Simulation summary

indium aluminum nitride (InAlN$_{2}$) (space group R3m)
functional: GGA-PBEsol
hole mass (harmonic mean over directions): 0.329 m_e
shear modulus (Hill average): 74.81 GPa
Young's modulus (Hill average): 194.5 GPa
elastic constant C11: 278.0 GPa
elastic constant C12: 103.7 GPa

B1 lithium chloride
functional: WC
remark: doubtful
hole mass (harmonic mean over directions): 1.108 m_e

cubic diamond (carbon), under biaxial strain of +2% in the (001) plane, other dimensions fixed
functional: GLLB-SC
hole mass (harmonic mean over directions): 0.330 m_e
measured: C (diamond, Fd-3m): hole mass 1.1 m_e (single crystal, 1e+16 carriers per cm³, 300 K, type IIb, p-type, optical)

GeSiC$_{2}$ (space group R3m)
functional: GFN1-xTB (tight binding)
hole mass (harmonic mean over directions): 0.475 m_e

zinc-blende GaAs (space group F-43m), -4.5% biaxial strain in the (111) plane, other dimensions held
functional: WC
hole mass (harmonic mean over directions): 0.117 m_e
measured: unstrained GaAs (F-43m): hole mass 0.5 m_e (averaged)

tetragonal rutile tin dioxide, under biaxial strain of -1.5% in the (001) plane, other dimensions fixed
functional: GGA-PBEsol
hole mass (harmonic mean over directions): 1.356 m_e
energy relative to the unstrained cell: 7.538 meV/atom
mean in-plane stress, positive in tension: -6.375 GPa

lead fluoride (space group Fm$\bar{3}$m)
functional: GGA-PBEsol
remark: doubtful
hole mass (harmonic mean over directions): 4.837 m_e

YGaN2 (space group P-4m2), -3% biaxial strain in the (001) plane
functional: GGA-PBEsol
hole mass (harmonic mean over directions): 1.305 m_e
shear modulus (Hill average): 20.51 GPa
Young's modulus (Hill average): 58.87 GPa
elastic constant C11: 255.9 GPa
elastic constant C12: 62.30 GPa

2H-silver aluminate
functional: GGA-PBEsol
remark: doubtful
hole mass (harmonic mean over directions): 2.332 m_e

CuAu-I GaAlAs$_{2}$, uniaxial strain ∥ [001]: +1.6%, transverse dimensions constant
functional: GGA-PBE
hole mass (harmonic mean over directions): 0.143 m_e

KAs$_{4}$O$_{6}$Br (space group P6/mmm), in the KAs$_{4}$O$_{6}$Cl lattice
functional: LDA
remark: doubtful
hole mass (harmonic mean over directions): 1.357 m_e

zinc-blende CdS (space group F-43m), at 4 GPa
functional: SCAN
hole mass (harmonic mean over directions): 0.338 m_e
measured: CdS (P63mc) at ambient pressure: hole mass 0.8 m_e (density-of-states)

normal spinel magnesium aluminate, uniaxial strain ∥ [001]: -3%, transverse dimensions constant
functional: GGA-PBEsol
remark: doubtful
hole mass (harmonic mean over directions): 2.580 m_e

zinc telluride (space group F$\bar{4}$3m)
functional: GLLB-SC
hole mass (harmonic mean over directions): 0.214 m_e
measured: hole mass 0.65 m_e (zincblende)

cubic ceria, under biaxial strain of +2.25% in the (001) plane, other dimensions fixed
functional: LDA
hole mass (harmonic mean over directions): 1.453 m_e

rocksalt potassium chloride
functional: GGA-PBEsol
hole mass (harmonic mean over directions): 1.588 m_e
shear modulus (Hill average): 10.00 GPa
Young's modulus (Hill average): 25.46 GPa
elastic constant C11: 43.67 GPa
elastic constant C12: 6.14 GPa
elastic constant C44: 6.38 GPa
measured: shear modulus 9.4 GPa (sylvite, isotropic polycrystal average), Young's modulus 25 GPa (cubic, polycrystal, 293 K), C11 40.5 GPa (sylvite, single crystal, 298 K), C12 7.1 GPa (NaCl type, single crystal, 298 K), C44 6.31 GPa (cubic, single crystal, 298 K)